Simulation summary

At the PBEsol level, the band of the twist of CH2 bonded to C and O (the lower in wavenumber of 2 such; one mode per cell) at the reacting site after the step O-HfCl3* + glycol → O-HfCl2(OCH2CH2OH)* + HCl (earlier: HfCl4 binds at O-H and loses Cl as HCl) on Q³ α-cristobalite SiO₂(101) surface (4.9 SiOH nm⁻²) (1.6 nm² surface cell) (remark: such values missed their lab check in r2SCAN+rVV10; another conformer than in r2SCAN+rVV10; the product may have lower forms) shows a harmonic vibrational frequency of 1199 cm^-1.